Calculated properties

[DFT (PBEsol)] Al₄N₃P (space group P3m1, trigonal), pressurized to 3 GPa (remark: without LO-TO splitting): highest optical phonon frequency at Γ = 759 1/cm